First-principles data

compound & symmetry & method & remark & E_mix (ref. Zn3As2O6 and Zn3Sb2O6, both P21/c) [meV/atom] \\
\hline
As3 O24 Sb5 Zn12 & P1 & hybrid DFT (HSE06) & doubtful: it includes the strain energy of another functional's geometry & -0.962 \\